First-principles data

1. H interstitial in an amorphous In-Zn mixed oxide (In:Zn = 1:1 by moles of metal), 162-atom cell, configuration 6, Fermi energy at the conduction band edge, ½H2 reference: HSE06 (relaxed in HSE06) (remark: a learned potential made the glass; the activation energy is too high, to judge by measurements; the highest saddle's energy is only estimated) E_form,min + E_mig (long-range), charge +1 -0.02 eV
2. H interstitial in an amorphous In-Zn mixed oxide (In:Zn = 1:2 by moles of metal), 156-atom cell, configuration 2, Fermi energy at the conduction band edge, ½H2 reference: DFT-r2SCAN (remark: a learned potential made the glass; the activation energy is too high, to judge by measurements; corrected for the glass's own relaxation) E_form,min + E_mig (long-range), charge +1 -0.22 eV
3. amorphous indium gallium zinc oxide (In:Ga:Zn = 2:1:1 in atomic ratio) with interstitial hydrogen, mean over samples, Fermi level at the conduction band minimum, against ½H2: DFT-HSE06 (remark: a learned potential made the glass; the activation energy is too high, to judge by measurements) E_form,min + E_mig (long-range), charge +1 0.11 eV
4. amorphous InGaZnO4 containing an H_i defect, 168-atom cell, configuration 8, Fermi energy at the conduction band edge, ½H2 reference: HISS (remark: a learned potential made the glass; the activation energy is too high, to judge by measurements; corrected for the glass's own relaxation) E_form,min + E_mig (long-range), charge +1 0.82 eV
5. O vacancy in a-In2O3, 180-atom cell, configuration 3, Fermi energy at the conduction band edge, ½O2 reference: HISS (remark: a learned potential made the glass; not checked against measurements) E_form,min + E_mig (long-range), charge +2 3.63 eV
6. H interstitial in an amorphous Ga-Zn mixed oxide (Ga:Zn = 1:1 by moles of metal), 162-atom cell, configuration 7, Fermi energy at the conduction band edge, ½H2 reference: HISS (remark: a learned potential made the glass; the activation energy is too high, to judge by measurements) E_form,min + E_mig (long-range), charge +1 1.36 eV
7. an O vacancy in amorphous In-Ga-Zn oxide (In:Ga:Zn = 1:4:1), 174-atom sample no. 8, Fermi level at the conduction band minimum, against ½O2: HSE06 (relaxed in HSE06) (remark: a learned potential made the glass; not checked against measurements) E_form,min + E_mig (long-range), charge +2 4.26 eV
8. V_O in a-In-Ga-Zn-O (In:Ga:Zn = 3:1:1), 168-atom cell, configuration 4, Fermi energy at the conduction band edge, ½O2 reference: DFT-HSE06 (remark: a learned potential made the glass; not checked against measurements; the highest saddle's energy is only estimated) E_form,min + E_mig (long-range), charge +2 3.02 eV
9. H interstitial in an amorphous Ga-Zn mixed oxide (Ga:Zn = 2:1 by moles of metal), 168-atom cell, configuration 2, Fermi energy at the conduction band edge, ½H2 reference: HSE06 (relaxed in HSE06) (remark: a learned potential made the glass; the activation energy is too high, to judge by measurements) E_form,min + E_mig (long-range), charge +1 0.69 eV
10. H interstitial in an amorphous In-Zn mixed oxide (In:Zn = 2:1 by moles of metal), 168-atom cell, configuration 3, Fermi energy at the conduction band edge, ½H2 reference: DFT-HSE06 (remark: a learned potential made the glass; the activation energy is too high, to judge by measurements; the highest saddle's energy is only estimated) E_form,min + E_mig (long-range), charge +1 -0.18 eV
11. H interstitial in an amorphous In-Ga mixed oxide (In:Ga = 1:5 by moles of metal), 180-atom cell, configuration 6, Fermi energy at the conduction band edge, ½H2 reference: DFT-r2SCAN (remark: a learned potential made the glass; the activation energy is too high, to judge by measurements) E_form,min + E_mig (long-range), charge +1 0.63 eV
12. amorphous indium gallium zinc oxide (In:Ga:Zn = 2:1:3 in atomic ratio) with interstitial hydrogen, 162-atom cell, configuration 3, Fermi energy at the conduction band edge, ½H2 reference: HSE06 (relaxed in HSE06) (remark: a learned potential made the glass; the activation energy is too high, to judge by measurements) E_form,min + E_mig (long-range), charge +1 0.28 eV
13. amorphous indium gallium zinc oxide (In:Ga:Zn = 5:1:3 in atomic ratio) with interstitial hydrogen, 168-atom cell, configuration 5, Fermi energy at the conduction band edge, ½H2 reference: DFT-HSE06 (remark: a learned potential made the glass; the activation energy is too high, to judge by measurements) E_form,min + E_mig (long-range), charge +1 0.02 eV
14. H interstitial in an amorphous In-Ga mixed oxide (In:Ga = 2:1 by moles of metal), 180-atom cell, configuration 4, Fermi energy at the conduction band edge, ½H2 reference: HISS (remark: a learned potential made the glass; the activation energy is too high, to judge by measurements) E_form,min + E_mig (long-range), charge +1 0.41 eV
15. interstitial H in amorphous Ga-Zn oxide (Ga:Zn = 5:1), 174-atom sample no. 5, Fermi level at the conduction band minimum, against ½H2: HSE06 (relaxed in HSE06) (remark: a learned potential made the glass; the activation energy is too high, to judge by measurements) E_form,min + E_mig (long-range), charge +1 1.02 eV
16. V_O defect in amorphous Ga-Zn oxide, Ga/Zn = 1/5, 150-atom cell, configuration 7, Fermi energy at the conduction band edge, ½O2 reference: HSE06 (relaxed in HSE06) (remark: a learned potential made the glass; not checked against measurements; corrected for the glass's own relaxation) E_form,min + E_mig (long-range), charge +2 3.93 eV